{"compound": "CsAlTe2", "space_group": "C2/c", "method": "r2SCAN+rVV10", "volumetric mass density [g/cm³]": 4.31, "E_hull (compound itself excluded from the hull) [meV/atom]": -94, "E_coh [eV/atom]": 3.38}
{"compound": "In2Zr", "space_group": "#141", "method": "DFT (r2SCAN)", "volumetric mass density [g/cm³]": 8.02, "E_hull (compound itself excluded from the hull) [meV/atom]": -13, "E_coh [eV/atom]": 3.90, "density of states at the Fermi level [per eV per atom]": 0.32}
{"compound": "BiSI", "space_group": "#156", "method": "r2SCAN+rVV10", "volumetric mass density [g/cm³]": 6.23, "E_hull (compound itself excluded from the hull) [meV/atom]": 44, "E_coh [eV/atom]": 2.82, "experiment": "BiSI (Pnma): density = 6.87 g/cm³ (298 K, X-ray)"}
{"compound": "Th2GeN6Te", "space_group": "#148", "method": "DFT (r2SCAN)", "volumetric mass density [g/cm³]": 10.03, "E_coh [eV/atom]": 5.23}
{"compound": "Be2AuTa2", "space_group": "#71", "method": "DFT (r2SCAN)", "volumetric mass density [g/cm³]": 14.18, "E_hull (compound itself excluded from the hull) [meV/atom]": 45, "E_coh [eV/atom]": 5.58, "density of states at the Fermi level [per eV per atom]": 0.42}
{"compound": "HgF", "space_group": "I4/mmm", "method": "DFT (r2SCAN)", "volumetric mass density [g/cm³]": 9.87, "E_hull (compound itself excluded from the hull) [meV/atom]": -102, "E_coh [eV/atom]": 2.03, "experiment": "density = 8.73 g/cm³ (given as specific gravity)"}
{"compound": "LiNaTe", "space_group": "#129", "method": "r2SCAN+rVV10", "volumetric mass density [g/cm³]": 3.55, "E_coh [eV/atom]": 2.91}
{"compound": "Cd2PdMg6", "space_group": "#189", "method": "DFT (r2SCAN)", "volumetric mass density [g/cm³]": 4.33, "E_hull (compound itself excluded from the hull) [meV/atom]": -1, "E_coh [eV/atom]": 2.08, "density of states at the Fermi level [per eV per atom]": 0.34}
{"compound": "NiPS", "space_group": "#31", "method": "DFT (r2SCAN)", "volumetric mass density [g/cm³]": 4.63, "E_coh [eV/atom]": 4.09, "density of states at the Fermi level [per eV per atom]": 0.491}
{"compound": "ZrLiS2", "space_group": "#164", "method": "DFT (PBEsol)", "volumetric mass density [g/cm³]": 3.95, "density of states at the Fermi level [per eV per atom]": 0.35}
{"compound": "NiTa2H2", "space_group": "#139", "method": "DFT (r2SCAN)", "volumetric mass density [g/cm³]": 13.68, "E_hull (compound itself excluded from the hull) [meV/atom]": 86, "E_coh [eV/atom]": 5.20, "density of states at the Fermi level [per eV per atom]": 0.46}
{"compound": "Cd2MgSc", "space_group": "#225", "method": "DFT (r2SCAN)", "volumetric mass density [g/cm³]": 5.84, "E_hull (compound itself excluded from the hull) [meV/atom]": -37, "E_coh [eV/atom]": 2.25, "density of states at the Fermi level [per eV per atom]": 0.35}
{"compound": "Zr2NCl2", "space_group": "#166", "method": "r2SCAN+rVV10", "volumetric mass density [g/cm³]": 4.97, "E_coh [eV/atom]": 5.91, "density of states at the Fermi level [per eV per atom]": 0.223}
{"compound": "NbTi4C4N", "space_group": "#166", "method": "DFT (r2SCAN)", "volumetric mass density [g/cm³]": 5.62, "E_coh [eV/atom]": 7.17, "density of states at the Fermi level [per eV per atom]": 0.273}
{"compound": "Cs2CaSe2O6", "space_group": "#166", "method": "r2SCAN+rVV10", "volumetric mass density [g/cm³]": 4.50, "E_hull (compound itself excluded from the hull) [meV/atom]": -23, "E_coh [eV/atom]": 4.26}
{"compound": "Se", "space_group": "#61", "method": "rev-vdW-DF2", "volumetric mass density [g/cm³]": 4.88, "experiment": "Se (phase not stated): density = 4.79 g/cm³ (given as specific gravity)"}